crystal	space group	case	functional	remark	result
the reaction N2H4* → 2 NH2* on Mo(110) precovered with 1.1 C6H6 per nm²	-	1.75 nm² cell	harmonic transition-state theory on r²SCAN+rVV10//rev-vdW-DF2	the same calculation in rev-vdW-DF2 missed its lab check on clean surfaces' barriers	log10 k_fwd (s⁻¹) at 200 °C 8.6; log10 k_fwd (s⁻¹) at 300 °C 9.5; log10 k_fwd (s⁻¹) at 400 °C 10.1; log10 of the reverse rate constant in s⁻¹ at 300 °C, per site at unit coverages -16.7
the aqueous reaction Si(OH)2(NH2)(OSiH3) + H2O2 → Si(OH)2(NH2)(OOH) + SiH3(OH)	-	undissociated molecules at 1 mol/L in pure water, no explicit solvent	ωB97M-V/SMD//B3LYP-D4	checked against only a few measurements	Gibbs free energy change for the reaction at 25 °C 25.6 kJ mol⁻¹; ΔE_rxn (electronic) 28.0 kJ mol⁻¹
gaseous RhCp(NCMe)	-	name: (acetonitrile)(cyclopentadienyl)rhodium	ωB97M-V//ωB97X-D3(BJ)	-	ground-state spin multiplicity (2S + 1) 1
reaction CH* → C* + H* on Ni-terminated δ-Ni2Si(100) (axes b < a < c) precovered with 13.4 Si per nm²	-	A = 1.05 nm²	optB88-vdW//rev-vdW-DF2	the same calculation in rev-vdW-DF2 missed its lab check on clean surfaces' barriers	energy barrier for the surface reaction from the adsorbed initial state 1.93 eV; transition-state energy relative to that on the clean surface, both referenced to the gas phase -0.18 eV
amorphous InZnO_x (In/Zn = 1/2)	-	In atom (bonded to 6 O at 2.09 to 2.36 Å), quenched, defect-free, sample ID 5	r²SCAN with semicore states	such values missed their lab check, which had only other elements; a learned potential made the glass; the sign means little, as η is near 1	¹¹⁵In nuclear quadrupole coupling constant (C_Q) 259 MHz
beta-Si3N4	-	Zn-for-Si substitution, neutral defect with 2 unpaired electrons, concentration 1 × 10²⁰ cm⁻³	r²SCAN + T-matrix and Boltzmann transport	this method missed its lab check; leaves out scattering by the defect's spin or reorientation; this method makes the pure crystal's conductivity far too high; the force constants are rough; sensitive to a small gap between the defect's levels	average phonon-defect scattering rate at 2 THz due to force-constant changes only 2.2 ns⁻¹; average phonon-defect scattering rate at 3 THz due to force-constant changes only 28 ns⁻¹; average phonon-defect scattering rate at 4 THz due to force-constant changes only 37 ns⁻¹; average phonon-defect scattering rate at 6 THz due to force-constant changes only 230 ns⁻¹; average phonon-defect scattering rate at 8 THz due to force-constant changes only 210 ns⁻¹; average phonon-defect scattering rate at 12 THz due to force-constant changes only 150 ns⁻¹
bare RuO2(110) surface	-	reaction InMe3 → InMe2* + Me* (dissociative adsorption), surface supercell of 1.18 nm²	r²SCAN+rVV10	r2SCAN+rVV10's magnetism here may be an artefact	zero-point energy correction to the reaction energy from the separated reactants to the product 0.03 eV
α-Al2O3	-	Se-for-O substitution, ground-state configuration in each charge state	hybrid DFT (HSE06)	not checked against measurements	V_rel (q = 0) 18.3 Å³; slope of the defect formation energy versus biaxial strain in the (001) plane (tensile positive) for charge state 0 -465 meV/%; strain derivative of the defect formation energy for uniaxial stress along [100] (tensile strain positive), charge state 0, minimum over defect orientations -165 meV/%; strain sensitivity of the defect formation energy under [100] uniaxial tensile stress, signed maximum over orientations (q = 0) -162 meV/%
HI adsorbed on the Al-terminated Al3Ta(110) surface pre-covered by 6.5 I nm⁻²	-	A = 1.4 nm²	rev-vdW-DF2	the layer has a lower arrangement that the search missed	net atoms-in-molecules (AIM) charge of the adsorbate -0.03 e; change in work function due to adsorption 0.11 eV; ω_max of the adsorbate (harmonic) 1973 cm^-1
C1 Mo2	Pbcn	Bi-for-Mo substitution	optB86b-vdW on r²SCAN geometries	not checked against measurements	defect formation energy of dissolved Bi, chemical potentials fixed by bulk Bi and bulk Mo 5.22 eV
bulk GaP (F-43m) in which O substitutes for 6.25% of the P (N_O = 1.5×10²¹ cm⁻³)	-	without spin-orbit coupling, periodic arrangement of neutral dopant atoms, undoped bulk r2SCAN cell dimensions	HSE06 on r²SCAN geometries	not checked against measurements	shift of the valence band maximum on doping, referenced to the host atomic cores -0.145 eV; unfolded spectral weight of the valence band maximum 88 %; O contribution to the valence band maximum 1.8 %; energy of the minority-spin valence band edge relative to the majority-spin edge 0.013 eV; ΔEC on doping (host-core aligned) 0.099 eV; band-unfolding weight of the CBM state 83 %
Al3 Ti1	I4/mmm	interstitial I diffusion, equilibrium site I in place of an ejected Al, saddle of highest energy on the (001) in-plane path, I with 5 nearest Al and 3 nearest Ti, host Al moved off lattice sites	DFT (r2SCAN)	rough, from a coarse k-mesh	relaxation volume 36.7 Å³